Computed values

Task: estimate the revTPSS result for monoclinic AuCs5Cl4 (space group C2/m, No. 12) (remark: doubtful).
Answer: conduction-band effective mass 1.47 m_0

Q: What does HSE06 give for orthorhombic CuLi3I4 (space group Amm2, No. 38)?
A: The conduction-band effective mass is 0.29 m_0.

Q: What does rVV10 give for 2H-NbTe2?
A: The mean density of states in a window of roughly ±0.2 eV centred on E_F is 1.086 states/eV per atom.

Task: estimate the r2SCAN+D3(BJ) result for rhombohedral C4F6 (space group R-3m, No. 166).
Answer: calculated VBM–CBM gap 6.54 eV

Task: estimate the PET-MAD-S 1.6 (machine-learned potential) result for tetragonal TiHfGe (space group P4/nmm, No. 129) (remark: without LO-TO splitting).
Answer: ω_max(Γ) 335 cm⁻¹

Task: estimate the evGW0@r2SCAN result for triclinic C7H3ClN2O2 (space group P-1, No. 2) (at 3 GPa).
Answer: calculated VBM–CBM gap 5.56 eV

Task: estimate the DD-r2SCANH result for tetragonal RhRb5SeO2 (space group P4/mmm, No. 123).
Answer: calculated VBM–CBM gap 3.54 eV

Task: estimate the PBEsol result for TiCo4Al5 (space group P4/mmm).
Answer: formation enthalpy -0.58 eV per atom

Task: estimate the PET-OMat-S (machine-learned potential) result for Hf4AuIn3 (space group I4/mmm).
Answer: isotropic shear modulus μ (Hill approximation) 41.04 GPa, Hill-averaged Young's modulus 108.9 GPa, single-crystal elastic constant C11 139.2 GPa, single-crystal elastic constant C12 89.03 GPa, single-crystal elastic constant C13 83.55 GPa and single-crystal elastic constant C33 151.1 GPa

Q: What does r²SCAN give for Si2GeC3 (space group Cm) (Cm order with 50% unlike pairs)?
A: The unit cell dimension a is 31.17 Å, the b is 3.129 Å, the lattice constant c is 5.416 Å, the crystal density is 4.209 g cm⁻³, the mean NN distance is 1.897 Å and the conventional unit cell angle β is 100.0 degrees.

Q: What does OFR2 give for tetragonal GaCr4 (space group I4/m, No. 87)?
A: The calculated VBM–CBM gap is 0.00 eV.

Task: estimate the PBEsol+SOC result for tetragonal Pd2NdGe2 (space group I4/mmm, No. 139).
Answer: magnetic moment 0.69 μB per atom

Task: estimate the MACE-MPA-0 (machine-learned potential) result for tetragonal SnFe6Ge (space group P4/mmm, No. 123).
Answer: lowest zone-center optical phonon frequency (negative if imaginary) 110.5 cm⁻¹

Q: What does LDA give for orthorhombic Al3In3PSb5 (space group Pmm2, No. 25)?
A: The mean density of states in a window of roughly ±0.4 eV centred on E_F is 0.402 states/eV per atom.

Q: What does mTASK give for ThSF2 (space group Pmmn)?
A: The direction-averaged hole mass m_h (harmonic mean) is 0.598 m_0.

Task: estimate the MACE-MPA-0+D3(BJ) (machine-learned potential) result for In4P2BiSb (space group Pmm2) (-0.5% uniaxial strain along [100]).
Answer: volume per atom 30.9 Å^3/atom

Task: estimate the HSE06 result for cubic CdSr2SeO6 (space group Fm-3m, No. 225) (on the lattice of Ba2CdSeO6).
Answer: calculated lowest direct band-gap energy E_dir 1.726 eV, isotropic shear modulus μ (Hill approximation) 39.57 GPa, Hill-averaged Young's modulus 104.7 GPa, single-crystal elastic constant C11 178.0 GPa, single-crystal elastic constant C12 58.89 GPa and single-crystal elastic constant C44 29.93 GPa

Q: What does HSE06 give for stannite HgCu2GeS4 (-3% biaxial strain in the (110) plane, other dimensions held)?
A: The calculated VBM–CBM gap is 1.26 eV.
Experiment gives unstrained HgCu2GeS4 (high-temperature orthorhombic, Pmn21) a band gap of 1.6 eV.

Q: What does EAM (force field) give for L10 FePd (space group P4/mmm) (remark: without LO-TO splitting)?
A: The ω_max(Γ) is 243 cm⁻¹.

Q: What does MACE-MPA-0 (machine-learned potential) give for YNbN2 (space group P63/mmc)?
A: The volume per atom is 12.2 Å^3/atom.

Task: estimate the HSE06 result for cubic Ta2SnKO6 (space group Fm-3m, No. 225).
Answer: calculated VBM–CBM gap 0.00 eV

Q: What does AK13 give for tetragonal Cd5OTe4 (space group I-4m2, No. 119) (at 2 GPa)?
A: The conduction-band effective mass is 0.15 m_0.

Q: What does HSE06 give for monoclinic Mg3Sr3SeTeS4 (space group C2, No. 5)?
A: The crystal density is 3.818 g cm⁻³, the mean NN distance is 2.754 Å, the unit cell dimension a is 7.105 Å, the b is 12.27 Å, the lattice constant c is 13.60 Å and the conventional unit cell angle β is 100.0 degrees.

Q: What does GW (G0W0 from r2SCAN) give for rhombohedral HgSiCl6 (space group R-3, No. 148)?
A: The calculated lowest direct band-gap energy E_dir is 3.567 eV.